At the HSE06 ΔSCF on r2SCAN+rVV10 geometries level, a surface Si atom (bonded to O and 2 C, and to O of the adsorbate; 1.3 Å below the adsorbate-free surface's top heavy atom) beside reacted acetic acid (turned into C3H7O2 (with CH3 from the slab, on Si)) on amorphous SiO2 with 2.1 OSiMe3 and 2.1 OH per nm² (adsorption density 0.69 nm⁻²) (remark: its lab check passed, but had no case like this; one small patch, and a learned potential made the glass; the surface is metastable, as it has a lower form; other products may be lower) shows a BE(Si 2p3/2) relative to E_vac of the surface prior to adsorption (single-line experimental calibration) of 106.22 eV and a Si 2p3/2 relative binding energy (substrate line set to zero) of -2.20 eV.
At the r2SCAN ΔSCF on r2SCAN+rVV10 geometries level, a surface Si atom (bonded to 3 Si, and to O of the adsorbate; 0.3 Å below the adsorbate-free surface's top heavy atom; one of 2 alike) beside reacted acetylacetone (enol) (split into C5H7O (on Si) and OH (on Si)) on bare Si(100), with buckled dimers (p(2×2)) (coverage 0.85 per nm²) (remark: other products may be lower) shows a BE(Si 2p3/2) relative to E_vac of the surface prior to adsorption (single-line experimental calibration) of 105.07 eV, a Si 2p3/2 relative binding energy (substrate line set to zero) of 0.82 eV, an initial-state contribution to the Si 2p3/2 core-level shift relative to the substrate peak of 0.54 eV and a Si 2p3/2 core-level shift from the substrate line (final-state part only) of 0.28 eV.
At the r2SCAN ΔSCF on r2SCAN+rVV10 geometries level, a surface Si atom (bonded to 4 Co and 2 Si, and to N of the adsorbate; 1.3 Å below the adsorbate-free surface's top heavy atom) beside reacted NF3 (split into N (on Co and Si) and 3 × F (on Si)) on bare CoSi2(111), ending in a Si-Co-Si trilayer (coverage 0.91 per nm²) (remark: its lab check passed, but had no case like this; other products may be lower) shows a BE(Si 2p3/2) relative to the Fermi edge with single-line experimental calibration of 99.92 eV, a Si 2p3/2 relative binding energy (substrate line set to zero) of 0.53 eV, an initial-state contribution to the Si 2p3/2 core-level shift relative to the substrate peak of 0.32 eV and a Si 2p3/2 core-level shift from the substrate line (final-state part only) of 0.21 eV.